Computed values

1. orthorhombic Sc4Ga3Ge in #25, neutral Vac_Sc defect (next to 5 Ga and 2 Ge), 32-atom host supercell: HSE06 density of states within about 0.4 eV of the Fermi energy 0.527 states/eV per atom
2. rhombohedral La3Ir8In in #160, Ga_In defect, 1 out of 4: GGA-PBEsol density of states within about 0.4 eV of the Fermi energy 0.881 states/eV per atom
3. TaPt3Se8 in P-3m1, neutral Pt-on-Se antisite (site 1 of 4), 36-atom cell: r2SCAN+D3(BJ)-ATM density of states within about 0.4 eV of the Fermi energy 0.208 states/eV per atom
4. Zr2GaSb3 in P-4m2, Zn substituting for Ga, 1 in 4: GAM density of states within about 0.4 eV of the Fermi energy 0.458 states/eV per atom
5. TiPtNi3Al5 in P1: BEEF-vdW density of states within about 0.4 eV of the Fermi energy 0.487 states/eV per atom
6. monoclinic Hf4W2Al5Sn in #5, middle one of the dopant pairs: r²SCAN density of states within about 0.4 eV of the Fermi energy 0.534 states/eV per atom, binding energy Eb of the defect pair (negative for attraction) -0.058 eV
7. 2H-TaS2, Sb_S defect, 1 out of 16: r²SCAN (remark: doubtful: the cells may differ in a second way, such as a distortion that only some of them made, so their differences needn't come from the stated change) density of states within about 0.4 eV of the Fermi energy 0.569 states/eV per atom
8. tetragonal CaIr4Zn8 in #139, neutral Ca_Ir defect, 26-atom host supercell: optB88-vdW density of states within about 0.4 eV of the Fermi energy 0.396 states/eV per atom
9. tetragonal FeIn2Se4 in #121: r²SCAN density of states within about 0.4 eV of the Fermi energy 0.124 states/eV per atom, spin polarization ratio near the Fermi energy -98.63 %, maximum site-projected spin moment 3.436 μB
10. orthorhombic MnAl6: LDA density of states within about 0.4 eV of the Fermi energy 0.332 states/eV per atom
11. CaPt7Bi2P2 in I4/mmm, Cu substituting for Pt (12-fold site), 1 in 14: HSEsol density of states within about 0.4 eV of the Fermi energy 0.289 states/eV per atom
12. hexagonal Ba3SnN in #194, neutral Vac_Ba defect, 30-atom host supercell: r²SCAN density of states within about 0.4 eV of the Fermi energy 0.921 states/eV per atom
13. TiCu7Al5 in C2, Si substituting for Al (next to 6 Cu), 1 in 10: r²SCAN density of states within about 0.4 eV of the Fermi energy 0.332 states/eV per atom
14. tetragonal NiAu4Zn3 in #123, neutral Vac_Au defect (next to 6 Au and 8 Zn), 32-atom host supercell: OFR2 density of states within about 0.4 eV of the Fermi energy 0.464 states/eV per atom
15. orthorhombic Al4NP2Sb in #25: r2SCAN-L density of states within about 0.4 eV of the Fermi energy 0.087 states/eV per atom
16. B2 VRu, Pt_V defect, 1 out of 16: r2SCAN+rVV10 density of states within about 0.4 eV of the Fermi energy 1.149 states/eV per atom
17. TiAl2 in I41/amd, Ge substituting for Al (next to 6 Al and 6 Ti), 1 in 16: HSE06 density of states within about 0.4 eV of the Fermi energy 0.347 states/eV per atom
18. triclinic Pd2Au8Al in #2: HISS density of states within about 0.4 eV of the Fermi energy 0.264 states/eV per atom
19. BaRuIn3 in Pm-3m: GGA-PBEsol density of states within about 0.4 eV of the Fermi energy 0.517 states/eV per atom
20. Pt3Ag3Te8 in R-3m, I substituting for Te (next to 1 Ag and 3 Pt), 1 in 16: HSE06 density of states within about 0.4 eV of the Fermi energy 0.432 states/eV per atom
21. rhombohedral La8AsSe4S3 in #166: r2SCAN+SOC density of states within about 0.4 eV of the Fermi energy 0.501 states/eV per atom
22. triclinic Sc6Ge2PS3 in #2: optPBE-vdW density of states within about 0.4 eV of the Fermi energy 0.266 states/eV per atom
23. tetragonal Mg2MnIr5B2 in #127, neutral Ir_Mn defect, 40-atom host supercell: r²SCAN (remark: not the ground state; doubtful: the run may have ended in a false, metastable or unconverged electronic or spin state) density of states within about 0.4 eV of the Fermi energy 0.390 states/eV per atom, spin polarization ratio near the Fermi energy 22.40 %, M_tot per cell 10.69 μB, maximum site-projected spin moment 3.512 μB
24. trigonal Y3PdAg2 in #164, Cd_Pd defect, 1 out of 6: optPBE-vdW density of states within about 0.4 eV of the Fermi energy 0.738 states/eV per atom